| Formula | Space group | System | Functional | Result |
|---|---|---|---|---|
| In2Al8P5Sb5 | Cm | +3% uniaxial strain along [010] | r²SCAN | orientationally averaged effective hole mass (harmonic average) 0.351 mₑ; strain energy 6.767 meV/atom; uniaxial normal stress (compression negative) 2.785 GPa |
| ScGa4AlN6 | P3m1 | - | PBE | orientationally averaged effective hole mass (harmonic average) 0.671 mₑ |
| HgZn2S3 | P3m1 | +0.5% biaxial strain in the (0001) plane | LDA | orientationally averaged effective hole mass (harmonic average) 0.304 mₑ |
| Cd5Se2Te3 | Cm | - | r2SCAN+D4 | orientationally averaged effective hole mass (harmonic average) 0.217 mₑ |